Q: What does r2SCAN meta-GGA give for Ti3TaNb2GeSi2 in Amm2?
A: The near-Fermi-level density of states (DOS, window half-width ≈ 0.4 eV) is 0.739 states/eV per atom.